We ran DFT-r2SCAN on Ir (Fm-3m) (sheared along [11-2] on (111) with all other stress components relaxed to a constant 2 GPa hydrostatic tension, stress and strain in excess of their hydrostatic values) and found that its lowest phonon frequency on a small supercell's q-grid at shear strain γ = 7% (zone-center acoustic modes omitted, negative for an unstable mode) is 2.23 THz and its lowest phonon frequency on a small supercell's q-grid at shear strain γ = 10.5% (zone-center acoustic modes omitted, negative for an unstable mode) is 0.81 THz.
When the vacancy-hydrogen pair (V_Si–H_i) in α-quartz SiO2 (P3_221) (charge -1, C1 symmetry, local vibrational mode: the 2nd highest of 3, in a phonon gap) is calculated with DFT-r2SCAN (remark: may depend on the cell's size and k-points), the fractional contribution to the kinetic energy of the mode from one oxygen atom located 1.06 Å from the defect hydrogen is 0.20, the proportion of the vibrational mode's kinetic energy localised on the hydrogen of the defect is 0.17, the squared amplitude of the normalized mass-weighted eigenvector on an O atom close to the defect is 0.15, the squared amplitude of the normalized mass-weighted eigenvector on a nearby Si atom (larger value of 2 such atoms) is 0.13 and the mode kinetic energy fraction on the smaller contributor of 2 nearby Si atoms is 0.08.